First-principles data

Formula; Symmetry; Case; Theory; Mean atomic volume [Å³ per atom]
cobalt platinum selenide (CoPtSe4); No. 10; uniaxial strain ε = +3% along [010]; rVV10; 20.4
Gd3RbTl2S6; C2/m; -; hybrid DFT (HSE06); 27.3
vanadium rhenium antimonide (VReSb4); No. 8; -; DFT (r2SCAN); 20.9
As6Ga7N; No. 119; -; PET-MAD-S 1.6+D3(BJ) (machine-learned potential); 20.5
calcium zinc germanide (CaZnGe); No. 129; -; DFT (r2SCAN); 21.0
δ-Al3Pd2; -; -; optB88-vdW; 16.3
titanium molybdenum gallium carbide (TiMo2GaC2); No. 194; -; PET-OMAD-S (machine-learned potential); 11.8
Al2In2N3P; No. 8; uniaxial strain ε = +1.5% along [001]; PET-OMat-S+D3(BJ) (machine-learned potential); 15.2
V-Ru-Zn compound VRu2Zn; No. 123; external pressure of 12 GPa; vdW-DF3-opt2; 12.7
AgCuGa2S2Te2; C2; -; PET-OMAD-S+D3(BJ) (machine-learned potential); 22.8
Cr-Mo-Ru compound CrMoRu; No. 74; -; HSE12s; 13.5
beryllium zinc selenide (BeZn2Se3); No. 156; -; hybrid DFT (HSE06); 21.1
cadmium magnesium oxide (CdMg2O3); No. 156; -; DFT-PBEsol; 13.2
chalcopyrite BCuSe2; -; uniaxial strain ε = +3% along [110]; DFT-PBEsol; 16.8
Pt-Pd compound PtPd2; No. 164; biaxially strained by +1% in the (0001) plane; EAM (force field); 14.8
SnGeSi8; Cm; -; DFT (r2SCAN); 21.6